DFT results

1. glassy Si₄₂.₂O₄.₆N₅₃.₂: r²SCAN with HSE06's shift (remark: a learned potential made the glass) calculated Tauc band gap 4.69 eV, n at 633 nm 2.020
2. glassy silicon-antimony-selenium (5 at.% Si, 11 at.% Sb and 84 at.% Se): r²SCAN with HSE06's shift (remark: a learned potential made the glass) n at 1550 nm 2.706
3. amorphous Si50La39Zr11 oxide: DFT-r2SCAN (remark: a learned potential made the glass) static dielectric constant ε_0 12.9
4. glassy Si₂₃.₇B₇.₉K₆O₆₂.₃: r²SCAN with HSE06's shift (remark: a learned potential made the glass) calculated Tauc band gap 7.06 eV, n at 633 nm 1.466
5. amorphous Ti80Pb20 oxide: r²SCAN+rVV10 (remark: a learned potential made the glass) density 5.074 g cm⁻³, modulus of elasticity 96.6 GPa, average cation coordination 5.74, mean bond distance 2.080 Å, formation energy E_f -3.04 eV per atom
6. glassy Hf₃₀Lu₁₀O₃₀N₃₀: r²SCAN with HSE06's shift (remark: a learned potential made the glass) calculated Tauc band gap 3.23 eV, n at 633 nm 2.449
7. glassy Zn₃₃Ge₅.₆W₄.₃O₅₇.₁: DFT-r2SCAN (remark: a learned potential made the glass) static dielectric constant ε_0 12.6
8. glassy Si₃₂Ca₂O₆₆: DFT-r2SCAN (remark: a learned potential made the glass) static dielectric constant ε_0 4.52